## orthorhombic TiCuNaS3 [Pnma, No. 62]
r2SCAN, harmonic results
lowest optical phonon at Γ (negative if imaginary) by r2SCAN: 24 cm⁻¹
highest phonon at Γ without the LO shift by r2SCAN: 384 cm⁻¹
lowest phonon among the waves that double the cell (negative if imaginary) by r2SCAN: 17 cm⁻¹
most imaginary phonon (negative, or 0 if there is none) by r2SCAN: 0 cm⁻¹
top of the phonon spectrum by r2SCAN: 384 cm⁻¹
mean phonon frequency by r2SCAN: 201 cm⁻¹

## molybdenite (MoS2) [P63/mmc, No. 194], F interstitial defect
the study of a defect in HSE06 (with r2SCAN+rVV10's lattice and size correction) results
defect's donor level by HSE06, below the conduction-band bottom: 1.17 eV
defect's acceptor level by HSE06, above the valence-band top: 0.28 eV
defect's deepest level by HSE06, from the nearer band edge: 0.28 eV